Computed values

Formula  Theory  Remark  Stretched Pt-Cl bond length in the TS geometry (bond breaking) [Å]  Forming Cl-H bond distance at the TS [Å]  Rigid-slab imaginary frequency at the first-order saddle point, given as a positive number [1/cm]  q_Bader(ads) at the TS [e]  ZPE correction to the forward barrier [eV]
reaction between adsorbed PtCl2(CO)2 and one hydrogen adatom yielding surface-bound PtCl(CO)2 and HCl on the Si-terminated (011) face of PtSi (axes chosen so that b < a < c)  rev-vdW-DF2  further bonds break past the saddle  3.04  1.55  656  -1.22  -0.11